Calculated properties

Task: estimate the r²SCAN with half a core hole result for an O atom (neighbours Ga at 1.84 Å (which has 4 O), Zn at 2.04 Å (5 O), In at 2.13 Å (6 O)) in InGaZnO4 in the amorphous phase (quenched, defect-free, sample ID 8, 1 eV broadening applied, energy calibrant: measured ZnO peak) (remark: not checked against measurements; a learned potential made the glass).
Answer: O K-edge absorption cross section at the 1st of 2 peaks 1.10 Mb and O K-edge XAS peak cross-section (peak 2 of 2) 0.82 Mb

Q: What does LAK with a full core hole on r²SCAN geometries give for an O atom (neighbours In at 2.12 Å (which has 6 O), In at 2.19 Å (5 O), In at 2.20 Å (6 O), In at 2.25 Å (6 O)) in a-In–Ga–Zn–O with cation ratio In:Ga:Zn = 3:1:1 (quenched, defect-free, sample ID 3, 1 eV broadening applied, energy calibrant: measured ZnO peak) (remark: not checked against measurements; a learned potential made the glass)?
A: The O K-edge absorption cross section at the 1st of 2 peaks is 1.17 Mb and the O K-edge XAS peak cross-section (peak 2 of 2) is 0.85 Mb.

Q: What does r²SCAN with half a core hole give for an O atom (neighbours Zn at 2.07 Å (which has 4 O), In at 2.14 Å (6 O), In at 2.18 Å (6 O), In at 2.18 Å (6 O)) in amorphous In-Zn-O with In:Zn = 1:3 (quenched, defect-free, sample ID 4, 1 eV broadening applied, energy calibrant: measured ZnO peak) (remark: not checked against measurements; a learned potential made the glass)?
A: The O K-edge absorption cross section at the 1st of 3 peaks is 1.30 Mb, the O K-edge XAS peak cross-section (peak 2 of 3) is 0.97 Mb and the σ_peak (O K-edge XAS, peak 3 of 3) is 0.88 Mb.

Q: What does r²SCAN with half a core hole give for an O atom (neighbours Zn at 1.93 Å (which has 4 O), Zn at 1.94 Å (4 O), Zn at 1.97 Å (4 O), Zn at 2.08 Å (5 O)) in a-In–Ga–Zn–O with cation ratio In:Ga:Zn = 1:1:4 (quenched, defect-free, sample ID 1, 1 eV broadening applied, energy calibrant: measured ZnO peak) (remark: not checked against measurements; a learned potential made the glass)?
A: The O K-edge absorption cross section at the 1st of 4 peaks is 1.01 Mb, the O K-edge XAS peak cross-section (peak 2 of 4) is 1.09 Mb, the σ_peak (O K-edge XAS, peak 3 of 4) is 0.57 Mb and the absolute height of the 4th of 4 oxygen K-edge XAS peaks is 0.52 Mb.

Task: estimate the r²SCAN with a full core hole result for an O atom (neighbours Zn at 1.93 Å (which has 4 O), Zn at 1.96 Å (4 O), In at 2.09 Å (6 O)) in amorphous In-Ga-Zn oxide (In:Ga:Zn = 5:1:6) (defect-free, quenched sample 3, 1 eV broadening, energy scale calibrated to ZnO's measured peak) (remark: not checked against measurements; a learned potential made the glass).
Answer: O K-edge absorption cross section at the 1st of 3 peaks 1.02 Mb, O K-edge XAS peak cross-section (peak 2 of 3) 0.75 Mb and σ_peak (O K-edge XAS, peak 3 of 3) 0.60 Mb

Task: estimate the r²SCAN with half a core hole result for an O atom (neighbours Ga at 1.84 Å (which has 4 O), Ga at 1.85 Å (4 O), Zn at 1.97 Å (4 O)) in a-In–Ga–Zn–O with cation ratio In:Ga:Zn = 1:3:2 (quenched, defect-free, sample ID 2, 1 eV broadening applied, energy calibrant: measured ZnO peak) (remark: not checked against measurements; a learned potential made the glass).
Answer: O K-edge absorption cross section at the 1st of 2 peaks 1.47 Mb and O K-edge XAS peak cross-section (peak 2 of 2) 1.22 Mb

Task: estimate the r²SCAN with half a core hole result for the mean spectrum of 8 random O atoms in a-In–Ga–Zn–O with cation ratio In:Ga:Zn = 2:1:1 (quenched, defect-free, sample ID 4, 1 eV broadening applied, energy calibrant: measured ZnO peak) (remark: not checked against measurements; a learned potential made the glass).
Answer: O K-edge absorption cross section at the 1st of 3 peaks 0.89 Mb, O K-edge XAS peak cross-section (peak 2 of 3) 0.80 Mb and σ_peak (O K-edge XAS, peak 3 of 3) 0.88 Mb

Task: estimate the LAK with a full core hole on r²SCAN geometries result for an O atom (neighbours Ga at 1.87 Å (which has 4 O), Zn at 1.96 Å (4 O), Zn at 2.04 Å (4 O), In at 2.17 Å (5 O)) in amorphous In-Ga-Zn oxide (In:Ga:Zn = 3:1:2) (defect-free, quenched sample 1, 1 eV broadening, energy scale calibrated to ZnO's measured peak) (remark: not checked against measurements; a learned potential made the glass).
Answer: O K-edge absorption cross section at the 1st of 2 peaks 0.95 Mb and O K-edge XAS peak cross-section (peak 2 of 2) 0.98 Mb

Q: What does LAK with a full core hole on r²SCAN geometries give for an O atom (neighbours Ga at 1.86 Å (which has 4 O), Ga at 1.86 Å (4 O), Zn at 2.06 Å (4 O); 2.3 Å from the defect) at an O vacancy (charge +2; the missing O was bonded to 1 In, 1 Ga and 1 Zn; nearest metals Ga at 2.3 Å, Zn at 2.4 Å, In at 2.5 Å, Ga at 2.7 Å and Zn at 3.2 Å) in a-In–Ga–Zn–O with cation ratio In:Ga:Zn = 1:3:6 (convolved with a 1 eV broadening function, energies calibrated on the observed peak of ZnO) (remark: not checked against measurements; a learned potential made the glass)?
A: The O K-edge absorption cross section at the 1st of 2 peaks is 0.90 Mb and the O K-edge XAS peak cross-section (peak 2 of 2) is 0.53 Mb.

Task: estimate the r²SCAN with a full core hole result for an O atom (neighbours Ga at 1.89 Å (which has 4 O), Zn at 1.97 Å (5 O), Zn at 2.06 Å (4 O), In at 2.63 Å (6 O); 2.02 Å from the defect) at an O vacancy (charge +2; the missing O was bonded to 2 In and 2 Zn; nearest metals Zn at 2.0 Å, In at 2.4 Å, In at 2.4 Å, Zn at 3.0 Å and Ga at 3.4 Å) in amorphous In-Ga-Zn oxide (In:Ga:Zn = 1:1:2) (1 eV broadening, energy scale calibrated to ZnO's measured peak) (remark: not checked against measurements; a learned potential made the glass; includes a lasting rearrangement of the glass).
Answer: O K-edge absorption cross section at the 1st of 2 peaks 0.85 Mb and O K-edge XAS peak cross-section (peak 2 of 2) 0.96 Mb

Q: What does r²SCAN with a full core hole give for an O atom (neighbours Ga at 1.84 Å (which has 4 O), In at 2.08 Å (5 O), In at 2.13 Å (5 O); 2.16 Å from the defect) at an O vacancy (charge +2; the missing O was bonded to 4 In; nearest metals In at 2.3 Å, In at 2.3 Å, In at 2.5 Å, In at 3.0 Å and In at 3.2 Å) in amorphous In-Ga-O with In:Ga = 3:1 (convolved with a 1 eV broadening function, energies calibrated on the observed peak of ZnO) (remark: not checked against measurements; a learned potential made the glass; includes a lasting rearrangement of the glass)?
A: The X-ray absorption cross section at the single peak of the oxygen K edge is 1.17 Mb.

Task: estimate the r²SCAN with a full core hole result for an O atom (neighbours Zn at 1.98 Å (which has 4 O), In at 2.05 Å (5 O), In at 2.16 Å (6 O)) in amorphous In-Zn-O with In:Zn = 1:1 (quenched, defect-free, sample ID 2, 1 eV broadening applied, energy calibrant: measured ZnO peak) (remark: not checked against measurements; a learned potential made the glass).
Answer: O K-edge absorption cross section at the 1st of 3 peaks 0.95 Mb, O K-edge XAS peak cross-section (peak 2 of 3) 0.94 Mb and σ_peak (O K-edge XAS, peak 3 of 3) 0.36 Mb

Task: estimate the r²SCAN with a full core hole result for an O atom (neighbours In at 2.14 Å (which has 6 O), In at 2.17 Å (6 O), In at 2.20 Å (6 O)) in amorphous In-Ga-Zn oxide (In:Ga:Zn = 10:1:1) (defect-free, quenched sample 1, 1 eV broadening, energy scale calibrated to ZnO's measured peak) (remark: not checked against measurements; a learned potential made the glass).
Answer: O K-edge absorption cross section at the 1st of 3 peaks 1.24 Mb, O K-edge XAS peak cross-section (peak 2 of 3) 0.80 Mb and σ_peak (O K-edge XAS, peak 3 of 3) 0.38 Mb

Task: estimate the r²SCAN with half a core hole result for an O atom (neighbours Ga at 1.94 Å (which has 5 O), Ga at 2.01 Å (5 O), Ga at 2.04 Å (6 O), Ga at 2.04 Å (5 O)) in Ga2O3 in the amorphous phase (quenched, defect-free, sample ID 4, 1 eV broadening applied, energy calibrant: measured ZnO peak) (remark: not checked against measurements; a learned potential made the glass).
Answer: O K-edge absorption cross section at the 1st of 2 peaks 1.24 Mb and O K-edge XAS peak cross-section (peak 2 of 2) 1.71 Mb

Task: estimate the LAK with a full core hole on r²SCAN geometries result for the mean spectrum of 8 random O atoms in a-In–Ga–Zn–O with cation ratio In:Ga:Zn = 4:2:3 (quenched, defect-free, sample ID 3, 1 eV broadening applied, energy calibrant: measured ZnO peak) (remark: not checked against measurements; a learned potential made the glass).
Answer: X-ray absorption cross section at the single peak of the oxygen K edge 0.95 Mb

Task: estimate the LAK with a full core hole on r²SCAN geometries result for the mean spectrum of 8 random O atoms in a-In–Ga–Zn–O with cation ratio In:Ga:Zn = 1:2:1 (quenched, defect-free, sample ID 2, 1 eV broadening applied, energy calibrant: measured ZnO peak) (remark: not checked against measurements; a learned potential made the glass).
Answer: O K-edge absorption cross section at the 1st of 2 peaks 0.88 Mb and O K-edge XAS peak cross-section (peak 2 of 2) 0.80 Mb